Computed values

WC gives Sr₄SeS₃ [Pm-3m, no. 221] an E_f of -2.33 eV/atom. PBEsol gives Al₃BN₂P₂ [P-4m2, no. 115] a VRH shear modulus G of 92.64 GPa, a VRH Young's modulus of 230.8 GPa, a single-crystal elastic constant C11 of 300.9 GPa, a single-crystal elastic constant C12 of 45.43 GPa and a single-crystal elastic constant C13 of 115.2 GPa. Stillinger-Weber (force field) gives Zn₅HgS₄Te₂ [R3, no. 146] (under +3% shear between [11-20] and [0001]) an E_strain of 1.866 meV per atom and a shear stress of 0.836 GPa. PET-MAD-S 1.6 (machine-learned potential) gives Al₃Ta₄ [P6/mmm, no. 191] a bulk modulus K of 175 GPa. HSE06 predicts that Sc₂Se [I4/mmm, no. 139] (remark: without LO-TO splitting) has an ω_max(Γ) of 320 cm-1. r²SCAN gives RhPd5 [P4/mmm] (-1% biaxial strain in the (100) plane) (remark: without LO-TO splitting) an ω_max(Γ) of 230 cm-1. r²SCAN gives TiAg₂Fr₂Te₄ [C222, no. 21] (remark: doubtful) a hole conductivity effective mass (directional harmonic mean) of 0.625 m₀. r²SCAN predicts that CuNi₃ [P4/mmm, no. 123] has a computed band gap of 0.00 eV.